[DFT-r2SCAN] La2Pd4In3 (space group Cmce): unscreened plasma energy of free electrons = 2.93 eV, least unscreened plasma energy over polarisations = 2.66 eV, lowest plasmon = 11.88 eV, plasmonic quality −ε1/ε2 at 633 nm = 0.30, sunlight absorbed by an opaque piece = 41 %, daylight through a 10 nm film = 32 %
[DFT-r2SCAN] BaLaNi2As2 (space group P-3m1): unscreened plasma energy of free electrons = 3.15 eV, least unscreened plasma energy over polarisations = 0.79 eV, lowest plasmon = 12.54 eV, sunlight absorbed by an opaque piece = 55 %, daylight through a 10 nm film = 45 %, width of hyperbolic range = 0.14 eV
[DFT-r2SCAN] Sc3Mg2Al (space group P-3m1): unscreened plasma energy of free electrons = 3.73 eV, lowest plasmon = 12.80 eV, plasmonic quality −ε1/ε2 at 633 nm = 0.19, sunlight absorbed by an opaque piece = 44 %, daylight through a 10 nm film = 26 %, width of hyperbolic range = 0.00 eV
[DFT-r2SCAN] RuRh5 (space group Cmmm): unscreened plasma energy of free electrons = 7.83 eV, least unscreened plasma energy over polarisations = 6.71 eV, lowest plasmon = 9.29 eV, plasmonic quality −ε1/ε2 at 633 nm = 1.0, sunlight absorbed by an opaque piece = 17 %, daylight through a 10 nm film = 9 %
[DFT-r2SCAN] Ta2C (space group Pnma): unscreened plasma energy of free electrons = 2.78 eV, least unscreened plasma energy over polarisations = 2.49 eV, lowest plasmon = 21.88 eV, sunlight absorbed by an opaque piece = 46 %, daylight through a 10 nm film = 22 %, width of hyperbolic range = 0.00 eV
[DFT-r2SCAN] YCu2Au4Al (space group R-3m): unscreened plasma energy of free electrons = 5.90 eV, least unscreened plasma energy over polarisations = 4.88 eV, lowest plasmon = 12.27 eV, plasmonic quality −ε1/ε2 at 633 nm = 1.3, sunlight absorbed by an opaque piece = 28 %, daylight through a 10 nm film = 39 %
[DFT-r2SCAN] LaAg5Al7 (space group Imm2): unscreened plasma energy of free electrons = 4.66 eV, least unscreened plasma energy over polarisations = 4.23 eV, lowest plasmon = 12.78 eV, plasmonic quality −ε1/ε2 at 633 nm = 0.16, sunlight absorbed by an opaque piece = 35 %, daylight through a 10 nm film = 15 %
[DFT-r2SCAN] Mg2Co3Zn (space group R-3m): unscreened plasma energy of free electrons = 5.05 eV, least unscreened plasma energy over polarisations = 4.97 eV, lowest plasmon = 13.45 eV, plasmonic quality −ε1/ε2 at 633 nm = 0.36, sunlight absorbed by an opaque piece = 35 %, daylight through a 10 nm film = 29 %
[DFT-r2SCAN] La4CoBi (space group C2/c): unscreened plasma energy of free electrons = 1.98 eV, least unscreened plasma energy over polarisations = 1.44 eV, lowest plasmon = 11.14 eV, sunlight absorbed by an opaque piece = 46 %, daylight through a 10 nm film = 25 %, width of hyperbolic range = 0.00 eV
[DFT-r2SCAN] Ca3TaNb2N6 (space group C2/m): unscreened plasma energy of free electrons = 4.71 eV, least unscreened plasma energy over polarisations = 3.48 eV, lowest plasmon = 14.01 eV, sunlight absorbed by an opaque piece = 55 %, daylight through a 10 nm film = 58 %, width of hyperbolic range = 0.23 eV
[DFT-r2SCAN] HfRuIrIn (space group F-43m): unscreened plasma energy of free electrons = 1.65 eV, lowest plasmon = 14.31 eV, sunlight absorbed by an opaque piece = 49 %, daylight through a 10 nm film = 25 %, mean interband ε2 from 800 to 2500 nm = 23
[DFT-r2SCAN] MgAu5As (space group P4/mmm): unscreened plasma energy of free electrons = 7.08 eV, least unscreened plasma energy over polarisations = 6.92 eV, plasmonic quality −ε1/ε2 at 633 nm = 1.3, sunlight absorbed by an opaque piece = 24 %, daylight through a 10 nm film = 31 %, width of hyperbolic range = 0.00 eV
[DFT-r2SCAN] Ta4WIr5 (space group P4/mmm): unscreened plasma energy of free electrons = 7.23 eV, least unscreened plasma energy over polarisations = 6.47 eV, lowest plasmon = 14.64 eV, sunlight absorbed by an opaque piece = 39 %, daylight through a 10 nm film = 18 %, width of hyperbolic range = 0.00 eV
[DFT-r2SCAN] MgCuGa5 (space group P4/mmm): unscreened plasma energy of free electrons = 8.51 eV, lowest plasmon = 13.94 eV, plasmonic quality −ε1/ε2 at 633 nm = 1.0, sunlight absorbed by an opaque piece = 17 %, daylight through a 10 nm film = 11 %, width of hyperbolic range = 0.00 eV
[DFT-r2SCAN] Hf2Nb2Ru (space group I4/mmm): unscreened plasma energy of free electrons = 4.91 eV, least unscreened plasma energy over polarisations = 2.69 eV, lowest plasmon = 14.69 eV, sunlight absorbed by an opaque piece = 38 %, daylight through a 10 nm film = 19 %, width of hyperbolic range = 0.00 eV
[DFT-r2SCAN] Pt8Si (space group I4/mmm): unscreened plasma energy of free electrons = 5.88 eV, least unscreened plasma energy over polarisations = 5.69 eV, plasmonic quality −ε1/ε2 at 633 nm = 0.45, sunlight absorbed by an opaque piece = 29 %, daylight through a 10 nm film = 19 %, width of hyperbolic range = 0.00 eV
[DFT-r2SCAN] SrPt2Au10 (space group Fmmm): unscreened plasma energy of free electrons = 4.62 eV, least unscreened plasma energy over polarisations = 3.92 eV, plasmonic quality −ε1/ε2 at 633 nm = 0.33, sunlight absorbed by an opaque piece = 38 %, daylight through a 10 nm film = 28 %, width of hyperbolic range = 0.00 eV
[r2SCAN+rVV10] Ba3AsBr2 (space group Immm): unscreened plasma energy of free electrons = 3.09 eV, least unscreened plasma energy over polarisations = 2.95 eV, lowest plasmon = 1.38 eV, width of clear window above plasmon = 0.54 eV, sunlight absorbed by an opaque piece = 68 %, daylight through a 10 nm film = 76 %
[DFT-r2SCAN] SrCu3Si (space group Imma): unscreened plasma energy of free electrons = 3.86 eV, least unscreened plasma energy over polarisations = 3.48 eV, lowest plasmon = 12.20 eV, plasmonic quality −ε1/ε2 at 633 nm = 0.40, sunlight absorbed by an opaque piece = 41 %, daylight through a 10 nm film = 30 %
[DFT-r2SCAN] Ta5AlB2 (space group I4/mcm): unscreened plasma energy of free electrons = 3.05 eV, least unscreened plasma energy over polarisations = 2.79 eV, lowest plasmon = 21.63 eV, sunlight absorbed by an opaque piece = 47 %, daylight through a 10 nm film = 25 %, width of hyperbolic range = 0.00 eV
[DFT-r2SCAN] IrCuGaAl (space group Cmme): unscreened plasma energy of free electrons = 2.29 eV, least unscreened plasma energy over polarisations = 2.12 eV, lowest plasmon = 19.05 eV, interband onset = 0.62 eV, sunlight absorbed by an opaque piece = 51 %, daylight through a 10 nm film = 20 %
[DFT-r2SCAN] ScPd6Ge (space group Amm2): unscreened plasma energy of free electrons = 4.21 eV, least unscreened plasma energy over polarisations = 3.93 eV, plasmonic quality −ε1/ε2 at 633 nm = 0.19, sunlight absorbed by an opaque piece = 39 %, daylight through a 10 nm film = 22 %, width of hyperbolic range = 0.00 eV
[DFT-r2SCAN] Nb3Ru3Ir2 (space group Pmmm): unscreened plasma energy of free electrons = 5.07 eV, least unscreened plasma energy over polarisations = 4.22 eV, lowest plasmon = 12.70 eV, sunlight absorbed by an opaque piece = 36 %, daylight through a 10 nm film = 12 %, width of hyperbolic range = 0.00 eV
[DFT-r2SCAN] LaYRhGa (space group Amm2): unscreened plasma energy of free electrons = 3.49 eV, least unscreened plasma energy over polarisations = 2.78 eV, lowest plasmon = 12.06 eV, sunlight absorbed by an opaque piece = 45 %, daylight through a 10 nm film = 27 %, width of hyperbolic range = 0.00 eV
[DFT-r2SCAN] Zr6Rh5Cu (space group Immm): unscreened plasma energy of free electrons = 4.63 eV, least unscreened plasma energy over polarisations = 4.28 eV, lowest plasmon = 11.80 eV, plasmonic quality −ε1/ε2 at 633 nm = 0.62, sunlight absorbed by an opaque piece = 38 %, daylight through a 10 nm film = 45 %
[DFT-r2SCAN] Y5MgRh6 (space group Immm): unscreened plasma energy of free electrons = 4.19 eV, least unscreened plasma energy over polarisations = 3.75 eV, lowest plasmon = 11.78 eV, plasmonic quality −ε1/ε2 at 633 nm = 0.46, sunlight absorbed by an opaque piece = 40 %, daylight through a 10 nm film = 43 %
[DFT-r2SCAN] YHf4Rh5 (space group P4/mmm): unscreened plasma energy of free electrons = 4.68 eV, least unscreened plasma energy over polarisations = 1.83 eV, lowest plasmon = 12.18 eV, plasmonic quality −ε1/ε2 at 633 nm = 0.13, sunlight absorbed by an opaque piece = 42 %, daylight through a 10 nm film = 41 %
[DFT-r2SCAN] Sr2AgGa4Al3 (space group P-4m2): unscreened plasma energy of free electrons = 4.65 eV, least unscreened plasma energy over polarisations = 3.30 eV, lowest plasmon = 12.78 eV, sunlight absorbed by an opaque piece = 40 %, daylight through a 10 nm film = 19 %, width of hyperbolic range = 0.00 eV
[DFT-r2SCAN] Y2Pd2Al3 (space group C2/m): unscreened plasma energy of free electrons = 3.85 eV, least unscreened plasma energy over polarisations = 2.90 eV, lowest plasmon = 13.86 eV, plasmonic quality −ε1/ε2 at 633 nm = 0.36, sunlight absorbed by an opaque piece = 39 %, daylight through a 10 nm film = 32 %
[DFT-r2SCAN] Ta5Ga2Sb (space group Fmmm): unscreened plasma energy of free electrons = 2.99 eV, least unscreened plasma energy over polarisations = 2.51 eV, lowest plasmon = 20.14 eV, sunlight absorbed by an opaque piece = 45 %, daylight through a 10 nm film = 21 %, width of hyperbolic range = 0.00 eV
[DFT-r2SCAN] Ti3NiRh2Ga3 (space group P-62m): unscreened plasma energy of free electrons = 1.50 eV, least unscreened plasma energy over polarisations = 0.81 eV, lowest plasmon = 14.06 eV, sunlight absorbed by an opaque piece = 42 %, daylight through a 10 nm film = 17 %, width of hyperbolic range = 0.00 eV
[DFT-r2SCAN] Ti5RhPt2 (space group P-4m2): unscreened plasma energy of free electrons = 3.46 eV, least unscreened plasma energy over polarisations = 2.69 eV, lowest plasmon = 12.57 eV, sunlight absorbed by an opaque piece = 40 %, daylight through a 10 nm film = 21 %, width of hyperbolic range = 0.00 eV